Computed values

| Crystal | Symmetry | System | Theory | Remark | Result |
|---|---|---|---|---|---|
| Sb_3 cluster on H-terminated 4H-SiC(0001) (one H per top-layer Si atom) | - | lowest-lying isomer found, unreacted with the support | rev-vdW-DF2 | the same calculation in r2SCAN+rVV10 missed its lab check | average binding energy per atom of the supported cluster, free-atom reference (positive = bound) 2.02 eV |
| bare Re(0001) substrate | - | ordered monolayer of the thiol C18H38S (R-SH → RS* + ½ H2, R = octadecyl), coverage 3.81 molecules nm⁻², 1 per surface cell | r²SCAN+rVV10 on rev-vdW-DF2 geometries | this kind of calculation missed its lab check; such changes were mostly too negative | work function shift relative to the uncoated surface -1.96 eV |
| fluorinated wurtzite ZnO(10-10), with 11.9 F per nm² | - | C atom (bonded to 3 H and C) of intact adsorbed EtSH, coverage 0.75 per nm² | r²SCAN ΔSCF on r²SCAN+rVV10 geometries | not checked against measurements; the surface is metastable, as it has a lower form; a bond of the surface opens | C 1s BE shift referenced to C with 3 H and one C as bonded neighbours in ethanethiol vapour 0.52 eV; initial-state part of the C 1s shift (relative to C bonded to 3 H and C in gaseous EtSH) 1.43 eV; final-state (screening) part of the C 1s shift (relative to C bonded to 3 H and C in gaseous EtSH) -0.91 eV |
| MoS2 | - | recoil event initiated on the molybdenum sublattice, 2H, bonded to 6 S, 150-atom periodic cell, 0 K, lattice optimised with r2SCAN+rVV10, four-index PKA direction [-1 0.5 0.5 0.29], 24° from the closest bond, path 1.0 Å from the S atom lying 2.2 Å ahead, ER = 20.6 eV (single run) | PBEsol on r²SCAN geometries | not checked against measurements; run without spin, though a magnetic state lies lower | total formation energy of the relaxed residual defects 8.40 eV |
| NiSi2 | Fm-3m | Co randomly substituted for Ni, 9% of Ni sites, equivalent to 2.9 per 100 total lattice sites | GGA-PBEsol | - | RMS atomic displacement from lattice sites 0.01 Å; largest principal strain against the perfect crystal at equal volume, in any cell, uncertain by up to 2 points 0.2 % |
| adsorbed AlCl3 on the aluminum-terminated (110) surface of Al3Ta already bearing 8.6 CH3O per square nanometer | - | 1.4 nm² surface supercell | rev-vdW-DF2 | the surface itself rearranges; the layer rearranges into a lower form than its reference; it may split as it lands | q_ads (Bader) -0.02 e; work-function difference between the surface with and without the adsorbate 0.59 eV; highest harmonic vibrational frequency of the adsorbate 570 1/cm |
| the reaction Al(N(CH3)2)2Cl* → Al(N(CH3)2)Cl* + N(CH3)2* on Al/Ru-terminated RuAl(110) | - | - | harmonic transition-state theory on optB88-vdW//rev-vdW-DF2 | the same calculation in rev-vdW-DF2 missed its lab check on barriers | lg(k_fwd/s⁻¹) at 200 °C 6.0; lg(k_fwd/s⁻¹) at 300 °C 7.2; lg(k_fwd/s⁻¹) at 400 °C 8.0; log10 of the reverse reaction rate per site in s⁻¹ at unit coverages and 300 °C 9.9; log10 of the probability of reaction per surface impingement from the gas at 300 °C 0.0 |
| AlCl3* → AlCl2* + Cl* on Al-terminated θ-CuAl2(001) with 6.8 I/nm² preadsorbed | - | 1.46 nm² surface supercell | rev-vdW-DF2 | this method missed its lab check on clean surfaces' barriers; the surface itself rearranges; the saddle has no imaginary mode on a rigid slab; the layer rearranges into a higher form than its reference, and a lower one may exist | Ea from the adsorbed reactant 1.00 eV |
| hydroxylated (-111) surface of monoclinic HfO2 (2.3 terminal OH/nm², 2.3 bridging OH/nm², 2.3 H2O/nm²) | - | C atom (in C4F5; bonded to 2 F and C) of reacted hexafluorobutadiene (split into F (on Hf) and C4F5 (on O)), at a coverage of 0.76/nm² | PBEsol ΔSCF on r²SCAN+rVV10 geometries | not checked against measurements; other products may be lower; less sure, as electrons probably drifted into a level that the hole pulls down | C 1s core-level shift (CLS) from the line of C with bonds to 2 F and to C in gas-phase C4F6 -2.06 eV |
| reaction intermediate of RhCl(CO) + SiHCl3 → RhH(SiCl3)Cl(CO) (oxidative addition, gas phase) | - | S = 1, with both the original and the newly formed bonds | r²SCAN-D4//ωB97X-D3(BJ) | not checked against measurements | enthalpy minus the summed enthalpies of the isolated reactants, all at 298 K -58.3 kJ mol⁻¹ |
| c-In2O3 | - | Al_In-Si_In complex, charge +1, C1 symmetry, local vibrational mode: the 2nd highest of 8 found about its light atoms, mainly a stretch of O-Si | r²SCAN | its lab check passed, but had no case like this; the structure may be metastable in r2SCAN; the defect has a further local mode, which wasn't calculated | harm. freq. 780 1/cm; ω_harm (defect ²⁸Si → ³⁰Si) 774 1/cm |
| one additional O atom incorporated in an amorphous Ru70Ta30 matrix | - | in one cell, at the most stable site, with nearby atoms Ta 2.02, Ta 2.07, Ta 2.09, Ru 2.27 Å away | r²SCAN | a most stable site has a host atom moved to another place, and a lower one may have been missed; a learned potential made the glass | vibrational frequency ν_min of O (lowest of 3 modes, fixed host) 179 1/cm; ν2 of O (fixed host, ν1 ≤ ν2 ≤ ν3) 474 1/cm; highest of the three O vibrational frequencies with host atoms fixed 541 1/cm |
| polar orthorhombic (Pca21) HfO2 with Se on 3.12% of the anion sites | - | stress-free, Hf32O62Se2 cell, uniform polarization reversal with oxygen crossing the cation planes, through Pbcm | r²SCAN | not checked against measurements | polarization switching barrier 113.4 meV per formula unit; energy of the polarization-reversed state with respect to the starting state, for a fixed dopant arrangement 0.1 meV per formula unit; spontaneous polarization Ps (half the switched charge along c) 60.2 μC cm⁻² |
| aqueous Si-Ge scission with HF as the etching species (SiH(GeH3)F-GeH3 cluster for SiGe) | - | associative pathway, 3 additional explicit waters, etchant concentration 1 mol/L | ωB97M-V/SMD//B3LYP-D4 | this method missed its lab check; ωB97M-V's barriers for Ge and SiGe are far above those from measured etch rates | electronic part (gas phase) of the Gibbs activation barrier at 25 °C 79.1 kJ mol⁻¹; continuum solvation contribution to the Gibbs energy of activation at 25 °C -58.9 kJ mol⁻¹; zero-point energy contribution to the Gibbs free energy of activation at 25 °C 3.4 kJ mol⁻¹; thermal enthalpy component of the free energy barrier at 25 °C 1.8 kJ mol⁻¹ |
| (101) surface of α-cristobalite SiO2 with 4.9 Q³ silanols/nm² | - | band of the O-H stretch of weakly hydrogen-bonded OH bonded to Hf (one mode per cell) at the reacting site after the step O-Hf(C5H5)(NMe2)(OH)* + H2O → O-Hf(C5H5)(OH)2* + HNMe2 (earlier: HfCp(NMe2)3 binds at O-H and loses NMe2 as HNMe2, then H2O replaces the grafted group's NMe2 with OH, releasing HNMe2), 1.6 nm² supercell | rev-vdW-DF2 | not checked against measurements; the product may have lower forms | absolute IR intensity A per cell (E-field perpendicular to the surface) 21 km/mol |
| B substituted at the W position in non-crystalline WSi2 | - | mean value over the sites sampled | r²SCAN | a learned potential made the glass | atoms-in-molecules (AIM) charge on B -1.52 e; VB(B) 12.8 Å³; magnetic moment on B 0 μ_B; shortest interatomic distance from B 2.03 Å |
| initially bare monoclinic WO3(001), after replacing 2.8 O per nm² by 2 Cl each | - | removal of one surface atom as WO2Cl2(g), 1.08 nm² cell | RPBE//r²SCAN+rVV10 | not checked against measurements; an upper bound | energy of removal at the most favourable site found, using surface ligands where any are needed 0.31 eV |
| single copper adatom on Al(111) whose surface layer is a quarter Sn | - | - | r²SCAN+rVV10 in VASP | not checked against measurements; the adatom is metastable, as it's lower once it enters or rearranges the surface; the added element's arrangement is assumed | adatom migration barrier for hopping in the most favorable direction 0.624 eV |
| the reaction Ir(MeCp)(cod)* + O* → Ir(cyclo[C(CH2)CHCHCHCH])(cod)* + OH* on Ir(111) | - | cod: 1,5-cyclooctadiene | harmonic transition-state theory on RPBE//rev-vdW-DF2 | an adsorbate's ring lies on the surface, and has nearly left its metal | log10 of the reverse reaction rate per site in s⁻¹ at unit coverages and 300 °C -8.2 |
| MgO | Fm-3m | N_O-V_O complex, charge 0, spin 1/2, about C2v symmetry, nucleus: Mg with 5 O at 2.02 to 2.10 Å, 3.12 Å from the atom with the most spin, mean of 2 alike | HSE | - | CQ(²⁵Mg) 6.17 MHz; electric field gradient asymmetry parameter 0.15; ∫(ρ↑ − ρ↓) dV over the atom's Voronoi cell 0.125 electrons; integrated s spin density inside the atomic PAW sphere 0.005 electrons; site-projected net spin of p character (PAW sphere) 0.007 electrons; d contribution to the site's PAW-sphere spin magnetisation 0.003 electrons |
| initially clean buckled-dimer Si(100)-p(2×2) with 10.2 Cl atoms added per nm² | - | one impact of a neutral 15 eV Ar atom, incident at 0° to the surface normal, trajectory 1.55 Å and 1.81 Å from two Cl atoms at depths of 0.7 Å and 1.9 Å below the top respectively, 0 K slab | r²SCAN+rVV10 on r²SCAN geometries | not checked against measurements; one trajectory, not a mean | residual energy change ΔE (relaxed slab and departed species at rest minus unperturbed slab and free projectile) 1.70 eV |
| diamond-cubic Ge | - | Au_Ge, lowest-energy configuration for each charge state | HSE | the spin is unsure | change in charged-state formation energy at EF = VBM, q = -1, hydrostatic ΔV/V = -1.5% 26 meV; change in charged-state formation energy at EF = VBM, q = -1, hydrostatic ΔV/V = +1.5% -28 meV; strain-induced change in formation energy of the defect in charge state -1 with the Fermi level at the valence band maximum, most favourable orientation, (001) biaxial strain of -2% -222 meV; strain-induced change in formation energy of the defect in charge state -1 with the Fermi level at the valence band maximum, most favourable orientation, (001) biaxial strain of +2% -490 meV; formation enthalpy change of the defect in charge state -1 with uniaxial loading along [110] to -1% strain, preferred orientation, Fermi energy at the valence-band edge -108 meV; formation enthalpy change of the defect in charge state -1 with uniaxial loading along [110] to +1% strain, preferred orientation, Fermi energy at the valence-band edge -121 meV |
| hydroxylated m-ZrO2(-111) at a bridging OH coverage of 4.5 nm⁻² | - | C atom (bonded to 3 H and C) of intact adsorbed EtI, at a coverage of 0.75/nm² | r²SCAN on r²SCAN+rVV10 geometries | - | Q_Bader of C (ground state) 0.04 e; Q_Bader of C (final state, incl. core-hole charge) -1.12 e; extra electrons in the adsorbate's Bader volumes with the core hole relative to the ground state (overestimate of charge transfer) 0.09 |
| gas-phase dissociation PtHMe(cod) → PtHMe + cod | - | cod: 1,5-cyclooctadiene | r²SCAN-D4//ωB97X-D3(BJ) | not checked against measurements | bond dissociation energy at 0 K 2.75 eV |